DFT results

- Ti3Co7B2 in R-3m: PBE B_0 218 GPa
- MgB2O4 in Ama2: r²SCAN B_0 181 GPa